At the RPBE + dilute-defect thermodynamics level, orthorhombic Al₂Ti (Cmmm) (0.2 atomic percent excess titanium, in the setting with a shorter than b) (remark: the same calculation in r2SCAN missed its lab check on diffusion in compounds; a lower path may exist) shows an effective activation energy at 300 °C of diffusion by the divacancy, formation plus migration (along b) of 4.45 eV and an effective activation energy at 300 °C of diffusion by the Ti interstitial, formation plus migration (along b) of 5.28 eV.
According to PBEsol + dilute-defect thermodynamics, orthorhombic ZrAl (Cmcm) (0.2 at% Al above stoichiometry) (remark: the same calculation in r2SCAN missed its lab check on diffusion in compounds; a lower path may exist) has an effective activation energy at 300 °C of diffusion by the divacancy, formation plus migration (along c) of 5.36 eV.
At the r²SCAN + dilute-defect thermodynamics level, tetragonal niobium trialuminide (I4/mmm) (D0_22 structure, 0.2 at.% excess Nb) (remark: this method missed its lab check on diffusion in compounds; a lower path may exist) shows an effective activation energy at 300 °C of diffusion by the divacancy, formation plus migration (along c) of 8.21 eV.
At the r²SCAN + dilute-defect thermodynamics level, cubic PtAl (P2₁3) (0.2 at% Pt above stoichiometry) (remark: this method missed its lab check on diffusion in compounds; a lower path may exist) shows an effective activation energy at 300 °C of diffusion by the divacancy, formation plus migration of 4.11 eV.
At the PBEsol + dilute-defect thermodynamics level, Re2Al (I4/mmm) (0.2 at.% excess Re) (remark: the same calculation in r2SCAN missed its lab check on diffusion in compounds; a lower path may exist) shows an effective activation energy at 300 °C of diffusion by the divacancy, formation plus migration (in the basal plane) of 7.30 eV, an effective activation energy at 300 °C of diffusion by the Al interstitial, formation plus migration (in the basal plane) of 8.50 eV and an effective activation energy at 300 °C of diffusion by the Re interstitial, formation plus migration (in the basal plane) of 8.50 eV.
According to r²SCAN + dilute-defect thermodynamics, orthorhombic titanium disilicide (Fddd) (0.2 at.% excess Si, axis setting a < b < c) (remark: this method missed its lab check on diffusion in compounds; a lower path may exist) has an effective activation energy at 300 °C of diffusion by the divacancy, formation plus migration (along a) of 5.05 eV.
According to RPBE + dilute-defect thermodynamics, cubic zirconium trialuminide (Pm-3m) (0.2 at% Al above stoichiometry) (remark: the same calculation in r2SCAN missed its lab check on diffusion in compounds; a lower path may exist) has an effective activation energy at 300 °C of diffusion by the divacancy, formation plus migration of 2.93 eV.
According to RPBE + dilute-defect thermodynamics, cubic cobalt monosilicide (P2₁3) (0.2 at% Si above stoichiometry) (remark: the same calculation in r2SCAN missed its lab check on diffusion in compounds; a lower path may exist) has an effective activation energy at 300 °C of diffusion by the divacancy, formation plus migration of 3.71 eV.